Simulation summary

## AgAlO₃ (Pmma, #51)
hybrid DFT (HSE06) results
calculated minimum vertical gap between the valence and conduction bands: 2.00 eV
calculated Eg (with SOC): 1.84 eV

## LiCu₂FeAl₂O₆ (R3̄m, #166)
r²SCAN+U results
cell volume per atom: 9.7 Å3/atom

## Al₂C (I4₁/amd, #141)
DFT (r2SCAN) results
density ρ: 3.02 g/cm³
ΔE vs. competing phases: 303 meV atom⁻¹
cohesive energy: 4.80 eV atom⁻¹
electronic density of states at the Fermi level N(EF): 0.02 per eV per atom

## Sb2O3F4 (C2/c)
DFT (r2SCAN) results
cell volume per atom: 13.2 Å3/atom

## HfMnB₄ (Pbam, #55), double counting: fixed, bands: r2scan, kelvin: 300
r²SCAN+DMFT at 300 K with a fixed double counting results
magnetic-ion contribution to the states at the poorer edge of the DMFT gap (0 if there is no gap or a wide band sets it): 0.00 %

## (0001) MoN₂ surface (P6̄m2, #187)
DFT (r2SCAN) results
E_surf: 2.05 J/m²

## Ca3Y2P4 (Cmcm)
DFT (r2SCAN) results
magnetic moment: 0.00 μB/atom

## CuOsO₃ (R3̄c, #167)
r²SCAN+U results
μ0M: 0.00 T

## Nb₂Mn₃Sn (P6₃/mmc, #194)
DFT (PBEsol) results
max. atomic moment: 1.33 Bohr magnetons
μ0M: 0.00 T
magnitude of the spin polarization at the Fermi level: 0.00 %
energy of the lowest non-ferromagnetic order relative to the ferromagnetic state: -4 meV per magnetic atom

## LiV₂Mo₄N₈ (Cmcm, #63), double counting: following, bands: r2scan, kelvin: 600
r²SCAN+DMFT at 600 K, paramagnetic results
calculated paramagnetic-phase band gap from dynamical mean-field theory: 0.0 eV
max. long-lived local moment mz (DMFT, PM phase): 0.80 Bohr magnetons
largest instantaneous local magnetic moment along one axis from DMFT: 1.80 Bohr magnetons

## LiFeRh4Al6 (P4/mmm)
DFT (PBEsol) results
density ρ: 6.86 g/cm³
ΔE vs. competing phases: 34 meV atom⁻¹
electronic density of states at the Fermi level N(EF): 0.34 per eV per atom

## (101̄2) WFe surface (P6₃/mmc, #194)
DFT (r2SCAN) results
E_surf: 3.04 J/m²

## ZrSnGe₂ (C2/m, #12)
DFT (r2SCAN) results
ΔHf: -0.40 eV atom⁻¹

## TeO3 (C2/c), (110) surface
DFT (r2SCAN) results
ionization potential (IP): 6.56 eV

## (310) YMn₄C₄ surface (I4/m, #87)
DFT (r2SCAN) results
E_surf: 1.99 J/m²

## ZnRh₂SiS₆ (P4₁2₁2, #92)
r²SCAN+rVV10 results
cell volume per atom: 17.7 Å3/atom

## V₃Pd₅Cu (Imm2, #44), double counting: fixed, bands: pbesol, kelvin: 600
PBEsol+DMFT at 600 K with a fixed double counting results
magnetic-ion contribution to the states at the poorer edge of the DMFT gap (0 if there is no gap or a wide band sets it): 0.00 %

## SrMo6Se6 (P-3)
r²SCAN+rVV10 results
calculated VBM–CBM gap: 0.17 eV

## Th4FeCoC4H2 (Pmmm)
DFT (r2SCAN) results
shear elastic modulus: 80 GPa
E: 202 GPa

## Ba3FeTiN4 (C2/m)
DFT (r2SCAN) results
ΔHf: -1.04 eV atom⁻¹

## (113) VMnB₂ surface (Amm2, #38)
DFT (r2SCAN) results
E_surf: 3.24 J/m²

## CoFe₃N₄ (P4̄3m, #215)
DFT (r2SCAN) results
shear elastic modulus: 55 GPa
E: 149 GPa

## MnGeS₃ (P1̄, #2)
r²SCAN+rVV10 results
max. atomic moment: 4.33 Bohr magnetons
μ0M: 0.00 T
energy of the lowest non-ferromagnetic order relative to the ferromagnetic state: -87 meV per magnetic atom

## La3Rh2Pt (R-3c)
DFT (r2SCAN) results
density ρ: 8.89 g/cm³
ΔE vs. competing phases: 7 meV atom⁻¹
cohesive energy: 5.68 eV atom⁻¹
electronic density of states at the Fermi level N(EF): 0.69 per eV per atom

## BiAlSe₂F₄ (P1, #1)
r²SCAN+rVV10 results
cell volume per atom: 18.5 Å3/atom

## SiB₂O₅ (P4₁22, #91), spin-unpolarized
r²SCAN+rVV10 results
density ρ: 2.16 g/cm³
cohesive energy: 6.66 eV atom⁻¹

## Ta₄Re₃C₄ (I4/mmm, #139)
DFT (PBEsol) results
compression modulus: 349 GPa

## W2Fe6C (Pmmm), double counting: fixed, kelvin: 600
r²SCAN+DMFT at 600 K with a fixed double counting results
magnetic-ion contribution to the states at the poorer edge of the DMFT gap (0 if there is no gap or a wide band sets it): 0.00 %

## TcNi2B2 (Pmmn), (112) surface, no spin
DFT (r2SCAN) results
E_surf: 2.25 J/m²

## HfMn₄Si₃ (Cmcm, #63)
DFT (r2SCAN) results
shear elastic modulus: 98 GPa
E: 237 GPa

## Tl₃In₂O₅(OH)₅ (Pnma, #62)
r²SCAN+rVV10 results
magnetic moment: 0.00 μB/atom

## NbRuS4 (C2/c)
r²SCAN+rVV10 results
density ρ: 4.76 g/cm³
ΔE vs. competing phases: 72 meV atom⁻¹
cohesive energy: 5.21 eV atom⁻¹